Calculated properties

crystal & space group & theory & result \\
\hline
CuScHf₃Ge₄Se₁₂ & P2₁, monoclinic & r2SCAN+D4 & energy cost of exfoliation per unit area (ΔE_exf) 26.7 meV/Å²; exfoliation energy E_exf (dispersion term omitted) 11.9 meV/Å² \\
In₃TeSe₃ & R3̄, rhombohedral & r2SCAN+rVV10 & energy cost of exfoliation per unit area (ΔE_exf) 17.9 meV/Å²; exfoliation energy E_exf (dispersion term omitted) 4.8 meV/Å² \\
As₂Te₃ & P3̄c1, trigonal & r2SCAN+rVV10 & energy cost of exfoliation per unit area (ΔE_exf) 17.7 meV/Å² \\